{"compound": "hydroxylated alpha-phase Al2O3 (0001) with 15.3 × 10¹⁴ bridging OH groups per cm²", "system": "C atom (in C2H5Al; bonded to 3 H and Al) of the adsorbed product of the step O-AlMe2* + O → O-AlMe(CH2)* + OH (earlier: AlMe3 monomer binds at O-H and loses Me as CH4), coverage 0.73 per nm²", "method": "PBEsol ΔSCF on r²SCAN+rVV10 geometries", "remark": "its lab check passed, but had no case like this; the product may have lower forms", "C 1s core ionization energy (relative to the vacuum level of the surface with no adsorbate, calibrated using one experimental peak) [eV]": 287.69}
{"compound": "amorphous oxide with a metal composition of In:Ga:Zn = 2:3:1", "system": "Zn atom (bonded to 5 O; 2.48 Å from the defect) at interstitial H (charge +1; as a hydroxyl; nearest metals Zn at 2.5 Å, In at 2.7 Å, Zn at 2.7 Å, In at 2.8 Å and Ga at 3.1 Å)", "method": "r2SCAN", "remark": "such values missed their lab check; a learned potential made the glass; includes a lasting rearrangement of the glass", "C_Q (e²qQ/h) of ⁶⁷Zn [MHz]": 12.0, "η (EFG)": 0.19}
{"compound": "Sc on Hf's site near the interface of amorphous HfO2 on amorphous SiO2", "system": "0.0 Å into the amorphous HfO2 from interface 2, at a site bonded to 7 O", "method": "HISS", "remark": "one site in one model; a metastable level in HSE06; the glass itself may hold the carrier; the same calculation in HSE06 missed its lab check", "(0/-1) charge transition level above the VBM of amorphous HfO2 [eV]": 0.92}
{"compound": "H-terminated diamond(111) with one H per top C atom", "system": "etch step (*C)2CH2 + H(g) → (*C)CH3 + *C• (H• breaking the C-C back bond; once the site has reacted with 1 H2), 0.88 nm² cell", "method": "ωB97M-V//r²SCAN+rVV10", "remark": "r2SCAN+rVV10 missed its lab check on barriers; semilocal DFT tends to lower or remove radicals' barriers", "intrinsic activation energy (relative to the adsorbed reactant) [eV]": 1.15, "energy of the transition state relative to the isolated reactants [eV]": 1.25, "overall energy barrier (largest energy rise from any state to any later state) [eV]": 1.25}
{"compound": "hexagonal Ru", "space_group": "P6_3/mmc", "system": "Mg randomly substituted for Ru, 6.2 per 100 lattice sites, atoms at rest, averaged over directions", "method": "r²SCAN + Kubo-Greenwood on PBEsol geometries", "residual (zero-temperature) resistivity [μΩ cm]": 37.5, "residual electrical resistivity normalized by defect concentration [μΩ cm per % of sites]": 6.0}
{"compound": "gallium nitride GaN", "system": "Cd atom occupying a Ga lattice site neighboring interstitial Ga, charge +1, spin 1/2, about Cs symmetry, nucleus: N with 4 Ga at 1.94 to 1.95 Å, 4.88 Å from the atom with the most spin", "method": "DD-PBE0 on HSE06 geometries", "remark": "this charge is never the stable one", "¹⁴N Fermi contact hyperfine constant [MHz]": 3.97, "¹⁴N anisotropic hyperfine constant b (A∥ = a + 2b) [MHz]": 0.35, "net spin within the atom's Voronoi cell [electrons]": 0.008}
{"compound": "migration of Cl atoms through the bulk rhodium lattice", "method": "PBEsol", "remark": "the same calculation in r2SCAN missed its lab check", "activation energy for diffusion (including any defect formation energy) [eV]": 3.18}
{"compound": "Cu at the Σ9 (221)[1-10] symmetric tilt grain boundary in fcc Ir", "system": "substituting for Ir, 4.51 solute atoms per nm²", "method": "r2SCAN", "closest Cu-Ir approach [Å]": 2.53, "closest Cu-Cu approach [Å]": 2.72, "net atomic charge of the Cu solute from Bader analysis [e]": 0.34, "additional expansion perpendicular to the boundary plane vs. the clean boundary [Å]": -0.06}
{"compound": "glassy In2O3", "system": "O atom (bonded to 3 In; 3.75 Å from the defect) at an O vacancy holding two H (charge 0; as two H on metals; the missing O was bonded to 4 In; nearest metals In at 2.0 Å, In at 2.2 Å, In at 2.3 Å, In at 2.4 Å and In at 3.3 Å)", "method": "r2SCAN", "remark": "such values missed their lab check; a learned potential made the glass", "¹⁷O quadrupolar coupling constant C_Q [MHz]": 6.35, "η (EFG)": 0.51}
{"compound": "amorphous In-Ga-Zn oxide (In:Ga:Zn = 5:1:6)", "system": "In atom (bonded to 5 O; 2.64 Å from the defect) at interstitial H (charge +1; as a hydroxyl; nearest metals In at 2.6 Å, In at 2.6 Å, Zn at 2.7 Å, Zn at 2.7 Å and In at 3.0 Å)", "method": "LAK on r²SCAN geometries", "remark": "such values missed their lab check, which had only other elements; a learned potential made the glass", "¹¹⁵In quadrupolar coupling constant C_Q [MHz]": -100}
{"compound": "monoclinic ZrO2", "system": "Ti atom occupying a Zr lattice site neighboring interstitial O, in its lowest form at each charge", "method": "r2SCAN", "remark": "not checked against measurements", "ε(+/0) − E_v [eV]": 0.68, "pressure coefficient of the (+1/0) charge transition level with respect to the valence band edge [meV/GPa]": 11, "pressure coefficient of the (+1/0) transition level relative to the conduction band, as depth below the CBM [meV/GPa]": -10}
{"compound": "amorphous oxide with a metal composition of In:Ga:Zn = 3:1:1", "system": "In atom (bonded to 5 O; 3.47 Å from the defect) at interstitial H (charge -1; as H on metal; nearest metals Ga at 1.8 Å, In at 1.9 Å, Zn at 3.0 Å, In at 3.4 Å and In at 3.4 Å)", "method": "r2SCAN", "remark": "not checked against measurements; a learned potential made the glass; usually not the lowest form at this charge; without the cell's charged background, about 0.2 eV higher per unit of positive charge; with the core hole its sign may differ", "initial-state In 1s core-level binding energy shift relative to the In average in the defect-free film [eV]": 0.14, "defect-induced initial-state shift in the In 1s binding energy of the same atom [eV]": 0.10}
{"compound": "initially bare Ta(110), after adsorbing 3.3 O per nm²", "system": "0.92 nm² cell", "method": "r²SCAN+rVV10", "remark": "this method missed its lab check on level shifts", "work function (WF) [eV]": 4.49, "Φ(modified) − Φ(unmodified) [eV]": -0.46}
{"compound": "the reaction RuF4* → RuF3* + F* on Al/Ru-terminated RuAl(110)", "method": "harmonic transition-state theory on r²SCAN+rVV10//rev-vdW-DF2", "remark": "the same calculation in rev-vdW-DF2 missed its lab check on barriers; the slab's lower magnetic state isn't used", "log10 of the backward rate constant in site⁻¹ s⁻¹ at 300 °C and unit coverages": 3.3}
{"compound": "Si", "system": "Al at a substitutional site neighboring B at a substitutional site, net spin 1 μB at charge -1 and 0 μB at charge -2", "method": "DD-r²SCAN + one-dimensional multiphonon theory with HSE06 coupling", "remark": "the pair isn't bound at some charges; other routes probably dominate; such values missed their lab check badly, and real capture can be far faster", "direct multiphonon electron capture cross-section at 300 K, charge state -1 [cm²]": 1.1e-20}
{"compound": "amorphous ternary oxide containing gallium and zinc in a mole ratio of 1 to 1", "system": "O atom (bonded to 1 Ga and 2 Zn; 3.71 Å from the defect) at an O vacancy (charge +2; the missing O was bonded to 1 Ga and 2 Zn; nearest metals Zn at 2.5 Å, Zn at 2.5 Å, Ga at 2.8 Å, Ga at 3.1 Å and Ga at 3.4 Å)", "method": "r2SCAN", "remark": "such values missed their lab check; a learned potential made the glass; includes a lasting rearrangement of the glass", "¹⁷O quadrupolar coupling constant C_Q [MHz]": 4.33, "η (EFG)": 0.83}
{"compound": "third transition state (TS3) in the aqueous cleavage of the Si-O bond of Si(OSiH3)F2-OSiH3, a cluster model of SiO2, by F⁻", "system": "2 further explicit waters, etchant at 1 mol/L, associative path; at this point: 2 H transfers", "method": "B3LYP-D4/C-PCM", "interatomic distance r(Si-O) for the bond to the departing group [Å]": 1.846, "magnitude of the unstable-mode frequency [cm-1]": 673}
{"compound": "cubic copper oxide Cu2O", "space_group": "Pn-3m", "system": "C atom occupying a Cu lattice site, with the pure elements as reservoirs", "method": "rev-vdW-DF2 with HSE06 band edges", "remark": "not checked against measurements", "formation energy for E_F in the middle of the band gap [eV]": 2.56, "lowest-formation-energy charge state at midgap [e]": -1}
{"compound": "quartz (SiO2)", "space_group": "P3_221", "system": "P atom occupying a Si lattice site neighboring a S atom occupying an O lattice site, in its lowest form at each charge", "method": "HSE06", "remark": "the pair may not be bound; the supercell may bias an open shell's anisotropy; not checked against measurements", "dE_f/dε_∥ ((001) biaxial strain, tension positive, charge state +2, E_F = E_VBM) [meV/%]": 19, "strain derivative of the defect formation energy for uniaxial stress along [100] (tensile strain positive), charge state +2, E_F at the VBM, minimum over defect orientations [meV/%]": -16, "formation energy change per unit tensile strain under [100] uniaxial stress, highest value over orientations, q = +2, E_F at the valence band maximum [meV/%]": 37}
{"compound": "Ge", "system": "As at a substitutional site neighboring S at a substitutional site, at the measured lattice, charge +1, atom: S with 3 Ge at 2.37 to 2.38 Å, part of the defect", "method": "PBEsol ΔSCF on r²SCAN geometries", "remark": "such values missed their lab check, which had only other elements; one k-point can split like atoms by about 0.3 eV; less sure, as charge may have moved towards the hole", "S 2p core-level binding energy shift relative to substitutional S on the Ge site in charge state 0 [eV]": 0.12}
{"compound": "2H-WSe2", "space_group": "P6_3/mmc", "system": "O atom occupying a Se lattice site neighboring a vacant W site, 2H polytype, at the measured lattice, charge -2, C1 but nearly Cs symmetry, local vibrational mode: the 3rd highest of 3", "method": "r2SCAN", "remark": "the ground state's spin is unsure; may lie within the host's longitudinal optical band", "ν_harm [cm-1]": 317, "vibrational wavenumber in the harmonic approximation using a cell with 72 sites and a single k point [cm-1]": 322}
{"compound": "H_ad–Cr_Mo complex, free-standing 2H-phase MoSe2 single layer", "method": "rev-vdW-DF2", "remark": "the same atoms are lower as another defect; its spin or shape changed in this method; a lower bound, as the guest's own compounds aren't counted; not checked against measurements", "neutral defect formation energy under Mo-rich conditions (Cr referenced to bcc Cr, H to H2 gas) [eV]": 1.96, "neutral defect formation energy under Se-rich conditions (Cr referenced to bcc Cr, H to H2 gas) [eV]": 0.11}
{"compound": "the gas-phase silylation MoOCl3 + Si2Cl6 → MoO(SiCl3)Cl2 + SiCl4", "method": "ωB97X-D3(BJ)", "d(Mo-Cl) for the reacting bond of reactant 1 [Å]": 2.24, "Mayer bond order of the reacting Mo-Cl bond in the first reactant": 1.09, "Mo Hirshfeld charge (first reactant) [e]": 0.76, "r_Si–Si (reacting bond, reactant 2) [Å]": 2.31, "order of the reacting silicon-silicon bond in the second reactant from Mayer analysis": 0.90, "reaction-site Si charge in the second reactant from Hirshfeld population analysis [e]": 0.24}
{"compound": "superlattice of alternating (001) layers of perovskite BaTiO3 and CaTiO3", "system": "1 and 1 cation planes in turn, stress-free, space group Aem2", "method": "LDA", "remark": "not checked against measurements", "calculated electronic band gap [eV]": 1.99}